Task: estimate the r²SCAN result for rhenium impurity atoms dissolved in Ta2C (space group P-3m1, trigonal) (element-rich limits at μ_i = μ_i(pure element) or where a vacancy formation energy reaches zero, other compounds neglected) (remark: this method missed its lab check; this route is in doubt).
Answer: equilibrium activation energy of diffusion by Ta vacancies, from its most stable site (Ta-rich) 9.01 eV and equilibrium activation energy of diffusion by Ta vacancies, from its most stable site (C-rich) 7.91 eV

Q: What does RPBE on r²SCAN geometries give for cadmium impurity atoms dissolved in TaN (space group P-6m2, hexagonal) (element-rich limits at μ_i = μ_i(pure element) or where a vacancy formation energy reaches zero, other compounds neglected) (remark: the same calculation in r2SCAN missed its lab check; a structure wasn't relaxed in its final electronic state)?
A: The equilibrium activation energy of diffusion by Ta vacancies, from its most stable site (Ta-rich) is 5.86 eV and the equilibrium activation energy of diffusion by Ta vacancies, from its most stable site (N-rich) is 3.97 eV.